atomic I adsorbed on Ni-terminated δ-Ni2Si(100) (axes b < a < c) precovered with 22.9 Ni per nm², supercell area of 1.05 nm² / rev-vdW-DF2 / shortest I–Ni bond length between adsorbate and surface: 2.60 Å